First-principles data

compound, symmetry, case, theory, remark, result, experimental value
intermetallic Li3In2, R-3m, +1% isotropic strain within the (0001) plane, DFT (r2SCAN), doubtful: the differences between the cells may be largely numerical noise or rounding, smallest first-neighbour distance of lithium 2.777 Å; εzz (z normal to the (0001) plane) -0.012 %, -
HfVSeTe3, Pm, in the unit cell of HfNbSeTe3, hybrid DFT (HSE06), -, DOS near EF (about ±0.2 eV) 0.263 states/eV per atom; spin polarisation near the Fermi level 36.30 %; maximum local spin moment 1.885 μ_B, -
intermetallic Zr3In2Ga, P4/mmm, -, hybrid DFT (HSE06), -, calculated bandgap energy 0.00 eV, -
intermetallic Ru2CoPt4Cu, P4/mmm, -1.5% isotropic strain within the (001) plane, DFT (r2SCAN), doubtful, "element-resolved orbital moment for the most magnetic element 0.077 μ_B; ΔE vs. the undeformed cell 5.588 meV per atom; average in-plane normal stress (+ tensile, − compressive) -4.380 GPa", -
KRbU2O6, Fm-3m, +3% uniaxial strain along [111], MACE-MPA-0 (machine-learned potential), -, cell volume per atom 16.6 Å3/atom, -
intermetallic Co2Pt2Fe, Imm2, -, DFT (PBEsol), -, ΔEf -0.06 eV atom⁻¹, -
Hf2FeN, R3m, -, TM, -, calculated bandgap energy 0.00 eV, -
Ga6PAs2Sb3, P1, -, PET-MAD-S 1.6 (machine-learned potential), -, bulk modulus B0 57 GPa, -
Bi3AlO6, R3, at 9 GPa, mBJ, doubtful, harmonic average of the effective mass of holes over crystal directions 1.311 mₑ, -
CoWAs2, P63/mmc, -, PBEsol+DMFT, -, calculated bandgap energy 0.00 eV, -
CoV3Ge2 (cobalt vanadium germanide), P3m1, -, DFT (r2SCAN), doubtful, DOS near EF (about ±0.4 eV) 0.671 states/eV per atom; spin polarisation near the Fermi level 2.96 %; maximum local spin moment 1.433 μ_B, -
Cr4GaTe4Se4, F-43m, on the lattice of Mo4GaTe4Se4, PBEsol+DMFT, -, calculated bandgap energy 0.00 eV, -
intermetallic Au3InBi, P3m1, -, DFT (PBEsol), -, cell volume per atom 22.4 Å3/atom, -
TlBiCl6 (thallium bismuth chloride), R-3m, -, DFT (r2SCAN), -, ΔEf -0.76 eV atom⁻¹, -
Pb3SnHgTe5, R3m, -, PET-OMat-S (machine-learned potential), without LO-TO splitting, highest Γ-point phonon frequency 121 cm-1, -
D022 niobium trialuminide, -, [100]–[001] shear strain: +0.75%, DFT (PBEsol), -, calculated bandgap energy 0.00 eV, "unstrained NbAl3 (tI8 (Al3Ti type), I4/mmm): band gap 0 eV (a metal, no gap)"
kesterite CZSiS, -, -, r²SCAN+D3(BJ), -, harmonic average of the effective mass of holes over crystal directions 1.142 mₑ, -
HfZr2S5Te, P1, "P1 ordering, 44% unlike pairs", PET-OMat-S+D3(BJ) (machine-learned potential), -, energy per atom referenced to the P1-ordered phase with 67% unlike pairs -0.162 meV per atom, -
Ga5AlN4As2, Cm, -, DFT (r2SCAN), -, DOS near EF (about ±0.4 eV) 0.040 states/eV per atom, -
Pt6Te5S, R32, -, MS1, -, DOS near EF (about ±0.4 eV) 0.533 states/eV per atom, -
RhPt4Ag3, P3m1, -, DFT (PBEsol), doubtful, net magnetic moment μ 0.10 Bohr magnetons per atom, -
K2BaIrO5, Immm, at 8 GPa, r²SCAN-L, -, calculated bandgap energy 0.00 eV, -
ScGe3O6H3, R3m, -, DFT (LDA), -, CBM effective mass 0.84 mₑ, -
BaCaMn4As4 (barium calcium manganese arsenide), Pm, -, WC, -, net magnetic moment μ 0.01 Bohr magnetons per atom, -
FeS2I, C2/m, -, DFT (PBEsol), -, mass per unit volume 5.285 g/cc; nearest-neighbor distance averaged over all atoms 2.362 Å; unit-cell edge length a 6.012 Å; lattice parameter b 3.480 Å; lattice constant c 7.679 Å; β angle of the conventional unit cell 105.1 °, -
Cd7S6Te, R-3m, -, PET-MAD-S 1.6 (machine-learned potential), -, wavenumber of the lowest-lying optical phonon at the Brillouin zone centre (negative if imaginary) 31.80 cm-1, -
ordered In0.75Al0.25N, Cm, -, DFT (PBEsol), -, calculated lowest direct band-gap energy E_dir 0.363 eV, -
TiNi2Si6 (titanium nickel silicide), P-3m1, -2% isotropic strain within the (0001) plane, DFT (r2SCAN), -, "DOS near EF (about ±0.2 eV) 0.341 states/eV per atom; average in-plane normal stress (+ tensile, − compressive) -7.109 GPa", -
intermetallic CrNi2, Pnma, -, DFT (r2SCAN), -, DOS near EF (about ±0.4 eV) 1.159 states/eV per atom; G_Hill 97.32 GPa; VRH Young's modulus 259.1 GPa; νH 0.331; longitudinal sound speed in the polycrystalline material 6.606 km/s; aggregate shear-wave velocity VS 3.320 km/s, -
intermetallic Nb2MoIr3Co6, Pmmm, +1.2% isotropic strain within the (001) plane, DFT (r2SCAN), "doubtful: the cells may be in different spin or electronic states, so their differences needn't come from the stated change", DOS near EF (about ±0.4 eV) 0.623 states/eV per atom; spin polarisation near the Fermi level -24.32 %; maximum local spin moment 1.311 μ_B, -
Ba2Pd6GeAs, R-3m, -, LAK, -, DOS near EF (about ±0.2 eV) 0.410 states/eV per atom, -
Sr5Bi2OTe, P4/mmm, external pressure of 4.5 GPa, hybrid DFT (HSE06), -, calculated lowest direct band-gap energy E_dir 1.225 eV, -